{"formula": "Mn6 S1 Se2 Te3", "sg": "Pm, no. 6", "xc": "HISS", "remark": "not the ground state", "magnetic moment [μB/atom]": 2.50}
{"formula": "Ag1 Au1 Ni2", "sg": "Fm-3m, no. 225", "xc": "PBEsol+SOC", "magnetic moment [μB/atom]": 0.11}
{"formula": "ordered Mg0.5Hg0.5MnTe2", "sg": "Pm, no. 6", "xc": "r2SCAN", "remark": "not the ground state", "magnetic moment [μB/atom]": 1.25}
{"formula": "Al1 Ba2 O6 Ru1", "sg": "Fm-3m, no. 225", "case": "under +1.5% shear between [110] and [001]", "xc": "PBEsol", "remark": "not the ground state", "magnetic moment [μB/atom]": 0.28}
{"formula": "O8 Ti3 W1", "sg": "Immm, no. 71", "xc": "vdW-DF2", "magnetic moment [μB/atom]": 0.09}
{"formula": "KCoO2", "sg": "P4/nmm", "case": "+2% biaxial strain in the (001) plane, other dimensions held", "xc": "PBEsol", "remark": "not the ground state", "magnetic moment [μB/atom]": 1.00}
{"formula": "Co2 P2 Y1", "sg": "I4/mmm, no. 139", "xc": "r2SCAN", "magnetic moment [μB/atom]": 0.32}
{"formula": "Br6 Fe1 In1", "sg": "P-1, no. 2", "xc": "PBEsol+U", "magnetic moment [μB/atom]": 0.00}
{"formula": "La3 Mo1 O6", "sg": "R-3, no. 148", "xc": "r2SCAN", "remark": "not the ground state", "magnetic moment [μB/atom]": 0.30}
{"formula": "In1 Mn1", "sg": "P6/mmm, no. 191", "xc": "HSE06", "magnetic moment [μB/atom]": 2.00}
{"formula": "L21 TiCo2Al", "case": "+3.6% (001) biaxial strain", "xc": "HSE06", "remark": "doubtful", "magnetic moment [μB/atom]": 0.26, "lab value": "unstrained TiCo2Al (L2_1 Heusler, Fm-3m): saturation moment per atom = 0.185 μB"}
{"formula": "As1 Ca1 Mo1 O6", "sg": "P312, no. 149", "xc": "r²SCAN+SOC", "magnetic moment [μB/atom]": 0.11}
{"formula": "Co1 Cr1 Fe4", "sg": "F-43m, no. 216", "case": "same cell size and shape as CrFe4Pd", "xc": "HSEsol", "magnetic moment [μB/atom]": 2.85}
{"formula": "CoNiAgIr", "sg": "Pmm2", "case": "-1% uniaxial strain along [010]", "xc": "HSE06", "magnetic moment [μB/atom]": 1.05}
{"formula": "Mo1 Se4 V1", "sg": "P-6m2, no. 187", "xc": "LDA", "magnetic moment [μB/atom]": 0.11}
{"formula": "Hf1 Mn1 Pd1 Rh1", "sg": "F-43m, no. 216", "xc": "r2SCAN", "magnetic moment [μB/atom]": 1.17}